r2SCAN on r2SCAN+rVV10 geometries run on (0001) face of wurtzite-structure ZnO after hydroxylation, carrying 5.6 OH bridges per nm², surface Zn atom (bonded to 3 O, and to Cl of the adsorbate; 1.4 Å below the adsorbate-free surface's top heavy atom; Zn-O 1.92 to 1.96 Å, Zn-adsorbate Cl 2.41 Å) beside intact adsorbed HfCl4, adsorbed at a surface density of 0.92 × 10¹⁴ per cm² (remark: the slab has an unscreened polarization field; a bond of the surface opens) finished: Bader charge of Zn (ground state) = 1.25 e, Bader charge of Zn (with the core hole, counting its charge) = 1.83 e